Simulation summary

PBEsol+DMFT gives CoAu2CuSn2 in Immm (remark: not the ground state) a maximum dynamically screened moment of a d shell in the paramagnetic state of 0.569 μ_B, an instantaneous d-shell moment (maximum over sites) of 1.480 μ_B and a quasiparticle mass renormalisation of 1.644.
PBEsol+DMFT gives MoWSn2S8 in P3m1 a maximum dynamically screened moment of a d shell in the paramagnetic state of 0.000 μ_B, an instantaneous d-shell moment (maximum over sites) of 1.756 μ_B and a quasiparticle mass renormalisation of 1.043.
PBEsol+DMFT predicts that TiMn2Ga in Fm-3m (-2.4% biaxial strain in the (001) plane) has a maximum dynamically screened moment of a d shell in the paramagnetic state of 1.929 μ_B, an instantaneous d-shell moment (maximum over sites) of 2.672 μ_B and a quasiparticle mass renormalisation of 3.861.
PBEsol+DMFT predicts that GaCoFeV in F-43m ((001) biaxial strain, ε = +0.8%) has a maximum dynamically screened moment of a d shell in the paramagnetic state of 0.583 μ_B, an instantaneous d-shell moment (maximum over sites) of 1.801 μ_B and a quasiparticle mass renormalisation of 1.837.